First-principles data

We ran r2SCAN+rVV10 on BiSnSb₂ (R3̄m) and found that its modulus of rigidity (G) is 25 GPa and its tensile modulus is 66 GPa.
We ran r2SCAN on Zn₄GeAs₂S₃ (I4̄m2) and found that its modulus of rigidity (G) is 39 GPa and its tensile modulus is 99 GPa.
When AlGe₈Sb (Imm2) is calculated with r2SCAN+rVV10, the modulus of rigidity (G) is 48 GPa and the tensile modulus is 116 GPa.
We ran r2SCAN+rVV10 on Ga₂GeTe (Pmc2₁) and found that its modulus of rigidity (G) is 33 GPa and its tensile modulus is 83 GPa.
When SnMgAg₂Te₄ (I4̄2m) is calculated with r2SCAN, the modulus of rigidity (G) is 13 GPa and the tensile modulus is 35 GPa.
We ran r2SCAN on Al₂MgSiP₄ (Cm) and found that its modulus of rigidity (G) is 44 GPa and its tensile modulus is 112 GPa.
We ran r2SCAN on Hf₇AlN₈ (P3m1) and found that its modulus of rigidity (G) is 144 GPa and its tensile modulus is 366 GPa.
We ran PBEsol on lutetium monoselenide (LuSe) (P6̄m2) and found that its modulus of rigidity (G) is 59 GPa and its tensile modulus is 145 GPa.
We ran r2SCAN on ZnAl4ON4 (P63mc) and found that its modulus of rigidity (G) is 110 GPa and its tensile modulus is 278 GPa.
When KZrS2 (R-3m) is calculated with r2SCAN, the modulus of rigidity (G) is 39 GPa and the tensile modulus is 96 GPa.
We ran r2SCAN on SrBa₂C₄N₂ (P2₁/c) and found that its modulus of rigidity (G) is 25 GPa and its tensile modulus is 66 GPa.
We ran r2SCAN+rVV10 on GaAl3As4 (P63mc) and found that its modulus of rigidity (G) is 45 GPa and its tensile modulus is 113 GPa.
When 2H-TaLiS₂ is calculated with r2SCAN, the modulus of rigidity (G) is 65 GPa and the tensile modulus is 158 GPa.
When BeCu₂SiO₄ (Pc) is calculated with r2SCAN, the modulus of rigidity (G) is 53 GPa and the tensile modulus is 143 GPa.
When Ti2WB4 (Imm2) is calculated with r2SCAN, the modulus of rigidity (G) is 248 GPa and the tensile modulus is 575 GPa.
We ran r2SCAN on FeCo4Al3 (P4/mmm) and found that its modulus of rigidity (G) is 127 GPa and its tensile modulus is 313 GPa.